Crystal; Symmetry; Case; Functional; Mean distance to the closest neighbouring atom [Å]; Film thickness (nucleus to nucleus) [Å]; min. internuclear distance [Å]
hexagonal Os2U; No. 194; (10-10) surface plane, thickness t = 9.3 Å; r2SCAN meta-GGA; 2.543; 7.766; 2.413
orthorhombic Ga2AuPt; No. 26; (010) surface plane, thickness t = 12.7 Å; r2SCAN meta-GGA; 2.532; 11.37; 2.517